Simulation summary

## Sr6HfO8 (Fm-3m), absolute temperature 600 K
r2SCAN results
median phonon MFP for thermal transport: 20 nm
median speed of heat-carrying phonons: 3.1 km/s
median τ of heat-carrying phonons: 5.3 ps

## AgCr(PO4)2 (P-1), absolute temperature 300 K
r²SCAN+U results
median phonon MFP for thermal transport: 19 nm
median speed of heat-carrying phonons: 2.8 km/s
median τ of heat-carrying phonons: 8.2 ps

## BaMn2(P2O7)2 (P-1), absolute temperature 600 K
r²SCAN+U results
median phonon MFP for thermal transport: 4.4 nm
median speed of heat-carrying phonons: 2.5 km/s
median τ of heat-carrying phonons: 2.2 ps

## K4CuAgAs2 (C2/m), at 300 K
r²SCAN+rVV10 results
median phonon MFP for thermal transport: 13 nm
median speed of heat-carrying phonons: 2.0 km/s
median τ of heat-carrying phonons: 6.2 ps

## Mg2PdO4 (Imma), at 600 K
r2SCAN results
median phonon MFP for thermal transport: 52 nm
median speed of heat-carrying phonons: 3.9 km/s
median τ of heat-carrying phonons: 12 ps

## Ca5Si2N6 (C2/c), absolute temperature 600 K
r2SCAN results
median phonon MFP for thermal transport: 1.2 nm
median speed of heat-carrying phonons: 2.2 km/s
median τ of heat-carrying phonons: 0.58 ps

## Sb2AsSe2 (C2/m), at 300 K
r²SCAN+rVV10 results
median phonon MFP for thermal transport: 23 nm
median speed of heat-carrying phonons: 1.7 km/s
median τ of heat-carrying phonons: 14 ps

## HP-KB3O5, absolute temperature 600 K
r2SCAN results
median phonon MFP for thermal transport: 1.3 nm
median speed of heat-carrying phonons: 2.5 km/s
median τ of heat-carrying phonons: 0.62 ps

## KNaSmTaO5 (P4/nmm), absolute temperature 300 K
r2SCAN results
median phonon MFP for thermal transport: 28 nm
median speed of heat-carrying phonons: 2.3 km/s
median τ of heat-carrying phonons: 11 ps

## BaAu2SnS4 (I222), absolute temperature 300 K
r²SCAN+rVV10 results
median phonon MFP for thermal transport: 15 nm
median speed of heat-carrying phonons: 1.2 km/s
median τ of heat-carrying phonons: 12 ps

## Ba3ZnSb2O9 (P-3m1), absolute temperature 600 K
r2SCAN results
median phonon MFP for thermal transport: 11 nm
median speed of heat-carrying phonons: 3.0 km/s
median τ of heat-carrying phonons: 3.4 ps

## MgFeTi4O10 (Amm2), absolute temperature 600 K
r²SCAN+U results
median phonon MFP for thermal transport: 23 nm
median speed of heat-carrying phonons: 3.9 km/s
median τ of heat-carrying phonons: 4.5 ps

## BeP2 (P2_1/c), absolute temperature 600 K
r2SCAN results
median phonon MFP for thermal transport: 180 nm
median speed of heat-carrying phonons: 4.6 km/s
median τ of heat-carrying phonons: 35 ps

## Rb2CeSc2S6 (C2/m), absolute temperature 600 K
r²SCAN+rVV10 results
median phonon MFP for thermal transport: 6.7 nm
median speed of heat-carrying phonons: 2.2 km/s
median τ of heat-carrying phonons: 3.3 ps

## Sr2TmTaO6 (P2_1/c), absolute temperature 300 K
r2SCAN results
median phonon MFP for thermal transport: 19 nm
median speed of heat-carrying phonons: 2.7 km/s
median τ of heat-carrying phonons: 7.4 ps

## chalcostibite CuSbS2, absolute temperature 300 K
r²SCAN+rVV10 results
median phonon MFP for thermal transport: 72 nm
median speed of heat-carrying phonons: 2.1 km/s
median τ of heat-carrying phonons: 33 ps

## AuGaS2 (Cc), at 600 K
r2SCAN results
median phonon MFP for thermal transport: 30 nm
median speed of heat-carrying phonons: 1.6 km/s
median τ of heat-carrying phonons: 16 ps

## Rb3FeS3 (P2_1/c), absolute temperature 300 K
r²SCAN+rVV10 results
median phonon MFP for thermal transport: 6.3 nm
median speed of heat-carrying phonons: 1.4 km/s
median τ of heat-carrying phonons: 4.3 ps

## Gd4B4O11F2 (C2/c), at 300 K
r2SCAN results
median phonon MFP for thermal transport: 14 nm
median speed of heat-carrying phonons: 2.5 km/s
median τ of heat-carrying phonons: 5.4 ps

## Ac3O4I (P4/mmm), absolute temperature 600 K
r2SCAN results
median phonon MFP for thermal transport: 5.2 nm
median speed of heat-carrying phonons: 1.8 km/s
median τ of heat-carrying phonons: 3.2 ps

## ZnMnAl4Se8 (P-4), absolute temperature 300 K
r²SCAN+rVV10 results
median phonon MFP for thermal transport: 100 nm
median speed of heat-carrying phonons: 2.3 km/s
median τ of heat-carrying phonons: 39 ps

## half-Heusler LiAlGe, absolute temperature 600 K
r2SCAN results
median phonon MFP for thermal transport: 51 nm
median speed of heat-carrying phonons: 3.6 km/s
median τ of heat-carrying phonons: 12 ps

## ordered CuSiAs0.5P1.5 (C2), absolute temperature 300 K
r2SCAN results
median phonon MFP for thermal transport: 100 nm
median speed of heat-carrying phonons: 3.0 km/s
median τ of heat-carrying phonons: 31 ps

## ordered Cd0.5Zn0.5Te (Cm), absolute temperature 300 K
r²SCAN+rVV10 results
median phonon MFP for thermal transport: 120 nm
median speed of heat-carrying phonons: 1.7 km/s
median τ of heat-carrying phonons: 66 ps